Simulation summary

AuAlS2 in P2/c, +2.25% uniaxial strain along [001] by DFT-r2SCAN (remark: without LO-TO splitting) => highest phonon wavenumber at q = 0 (without LO–TO splitting) 432 cm⁻¹
BiSb3Te6 in Pm by PET-OMAD-S+D3(BJ) (machine-learned potential) (remark: without LO-TO splitting) => highest phonon wavenumber at q = 0 (without LO–TO splitting) 160 cm⁻¹